First-principles data

| Compound | Case | Theory | Remark | Δd_7,8/d_bulk (cation layers counted from the higher-vacuum-level face) [%] |
|---|---|---|---|---|
| a free-standing (112) film of 8 cation layers cut from tetragonal (P42/nmc) Hf0.5Zr0.5O2 | indexed on a 3.6 × 3.6 × 5.2 Å cell, Hf and Zr in alternate planes, with 5 H2O taken up on each face per 37 Å² cell | r2SCAN+rVV10 | not checked against measurements; it may have no barrier to the lower form; some molecules are loosely bound and turn easily; sensitive to the arrangement of H; only metastable | -1.6 |